PtPd2Fe (P4/mmm) | r2SCAN | near-Fermi-level density of states (DOS, window half-width ≈ 0.4 eV): 0.716 states/eV per atom | spin polarization around the Fermi energy: -39.92 % | highest zone-center phonon frequency of the computed cell: 249.0 cm-1 | largest local spin magnetic moment μ_spin: 3.575 Bohr magnetons | FePt3–FePd3 mixing energy (Pm-3m endmembers as reference): -11.33 meV/atom
NbTaAl10 (P312) | r²SCAN-L | near-Fermi-level density of states (DOS, window half-width ≈ 0.4 eV): 0.549 states/eV per atom